Simulation summary

crystal; symmetry; system; theory; remark; result
gallium aluminum phosphide (Ga7AlP8); Cm; neutral Li in an interstitial position, supercell size: 32 atoms, reference: pure elements; BLYP; doubtful: it includes the strain energy of another functional's geometry; formation energy 0.83 eV
Na2CrO4; I-42m; (100) surface, 8.3 Å film; r²SCAN; -; surface energy 0.34 J/m2
cesium aluminum selenide (CsAlSe2); C2/c; (001) surface plane, 16.6 Å thin film; HSEsol; -; calculated smallest direct gap 3.446 eV
SnGeSi4(100) surface; I-4m2; hydrogen-terminated film, 4.0 Å thick; HSE06; -; electron affinity 2.89 eV
ZrSe2Cl2; C2/m; atomically thin sheet, 2L; HSE06+D3; -; calculated smallest direct gap 2.261 eV
HfTi2Te4Se2; C2/c; -; rev-vdW-DF2; -; "density of states within about 0.4 eV of the Fermi level 0.477 states/eV per atom; energy of mixing from HfTi2Se6 and HfTi2Te6 in the P-31c structure 7.489 meV/atom"
indium tantalum oxide (InTaO3); C2/m; (110) surface plane, 12.5 Å thin film; HSE06; -; ionization energy 5.91 eV
Hf3Fe2Cu intermetallic; P4/mmm; (110) surface plane, 10.9 Å thin film; r²SCAN; -; "mean distance to the nearest neighbour 2.625 Å; distance between the film's outermost nuclei 8.948 Å; shortest distance between two atoms 2.474 Å"
Y4P2TeSe; C2/m; -; PET-MAD-S 1.6 (machine-learned potential); -; formation energy -1.91 eV/atom
Hf3Zr2CN4; I4/mmm; -; optPBE-vdW; doubtful; density of states within about 0.4 eV of the Fermi level 0.269 states/eV per atom
Pd2Au5Zn intermetallic; Pbam; neutral missing Pd atom, supercell size: 32 atoms, reference: pure elements; HSE06; doubtful: it includes the strain energy of another functional's geometry; formation energy 1.43 eV
Ti2Mo2S7Te; P3m1; In-on-Ti substitution (3-fold site), 1 out of 8; HSE06+D3(BJ); doubtful: it includes the strain energy of another functional's geometry; substitution energy 3.23 eV